Computed values

r2SCAN meta-GGA run on wurtz-stannite Cu2ZnSiS4 finished: m*_DOS,e = 0.27 m₀, hole DOS mass = 1.38 m₀, smallest vertical gap to the next band up among states near the conduction band edge = 0.35 eV, smallest principal value of the conduction-band effective mass tensor = 0.21 m₀, m*e along the heaviest axis = 0.36 m₀, magnitude of the exchange splitting of the conduction band edge = 0.00 eV
r²SCAN+rVV10 run on Li2NbOF5 (Cm) finished: m*_DOS,e = 15.58 m₀, hole DOS mass = 9.23 m₀, smallest vertical gap to the next band up among states near the conduction band edge = 0.90 eV, smallest principal value of the conduction-band effective mass tensor = 5.22 m₀, magnitude of the exchange splitting of the conduction band edge = 0.00 eV, interband spacing to the next-higher band at the electron band edge = 1.09 eV
r²SCAN+rVV10 run on RbHg(NO3)Cl2 (P63/mmc) finished: m*_DOS,e = 1.13 m₀, hole DOS mass = 38.86 m₀, smallest vertical gap to the next band up among states near the conduction band edge = 0.04 eV, smallest principal value of the conduction-band effective mass tensor = 1.10 m₀, m*e along the heaviest axis = 1.27 m₀, magnitude of the exchange splitting of the conduction band edge = 0.00 eV
r2SCAN meta-GGA run on monoclinic BaPt(AsO4)2 (C2/m, #12) finished: m*_DOS,e = 5.78 m₀, hole DOS mass = 4.27 m₀, smallest vertical gap to the next band up among states near the conduction band edge = 0.56 eV, smallest principal value of the conduction-band effective mass tensor = 0.71 m₀, magnitude of the exchange splitting of the conduction band edge = 0.00 eV, interband spacing to the next-higher band at the electron band edge = 0.82 eV